CoAgAl₂ [P4/mmm], -3.6% biaxial strain in the (001) plane, other dimensions held; PET-OMat-S (machine-learned potential) (remark: without LO-TO splitting); highest phonon wavenumber at q = 0 (without LO–TO splitting) 316 cm⁻¹
ZnGePAs [R3m], -1% biaxial strain in the (0001) plane; PET-OMAD-S (machine-learned potential); V/N 21 Å3/atom
NaLiS₂ [P6₃/mmc], +1.6% uniaxial strain along [1-100]; DFT (PBE); directional harmonic mean hole mass ⟨1/mh*⟩⁻¹ 0.725 m_0
In₄GaP₃As₂ [R3m]; DFT (PBEsol); V/N 25 Å3/atom
CdCO₃ [R-3c], on the lattice of FeCO3; DFT (r2SCAN); average distance from each atom to its closest neighbor 1.441 angstrom; average Cd-site bond length (6 nearest neighbors) 2.141 angstrom
Y₂WO₆ [Aea2], on the lattice of Bi2WO6; PBE0@PBE; computed band gap 5.0 eV
Mg₃SSeTe [Imm2]; DFT (PBEsol); bulk elastic modulus 46 GPa
Mg2CdZnO4 [P3m1]; DFT (LDA); V/N 13 Å3/atom